Computed values

Task: estimate the PBEsol+DMFT result for Ag2MnSnSe4 (space group I-42m).
Answer: long-time d-shell moment in the paramagnet (maximum over sites) 4.537 μ_B and largest instantaneous d-shell moment m_inst 4.578 μ_B

Task: estimate the GGA-PBEsol result for Zn3GaAlS6 (space group R3m).
Answer: elastic stiffness coefficient c44 24.86 GPa, Poisson's ratio (Hill) 0.325, aggregate compressional wave velocity VP 5.302 km/s, aggregate shear-wave velocity VS 2.701 km/s and elastic-constant Debye temperature TD 337.4 K

Q: What does rVV10 give for HfCl2IBr (space group Pc) (remark: doubtful)?
A: The conduction-band effective mass is 1.95 mₑ.

Task: estimate the GGA-PBEsol result for NaTlIn2Cl4 (space group P2/m).
Answer: bulk modulus 23 GPa